DFT results

HfV3O6 (R-3) / PET-OMat-S (machine-learned potential) / volume 13.3 Å³/atom
Au1 Ba2 Cu1 P2 (P-6m2), under 6 GPa pressure / optPBE-vdW / volume 23.2 Å³/atom